WF₆ adsorbate on a clean amorphous InGaZnO₄ substrate, coverage 0.86 per nm², intact / r²SCAN+rVV10 (remark: partly dissociated, with a bond stretched by over 18%; one small patch, and a learned potential made the glass; a bond of the surface opens) / shortest bond from adsorbate F to surface Zn: 2.19 Å / shortest bond from adsorbate F to surface Ga: 1.84 Å / shortest bond from adsorbate W to surface O: 1.79 Å / largest change in tungsten-fluorine bond length on adsorption: 0.406 Å
WF₆/fluorinated w-ZnO(101̄0) (11.9 F nm⁻²), coverage 0.75 per nm², intact / r²SCAN+rVV10 (remark: the surface is metastable, as it has a lower form; at best metastable, as a reacted form is lower in r2SCAN+rVV10; a bond of the surface opens) / shortest bond from adsorbate F to surface Zn: 1.98 Å / shortest bond from adsorbate W to surface O: 1.86 Å / largest change in tungsten-fluorine bond length on adsorption: 0.140 Å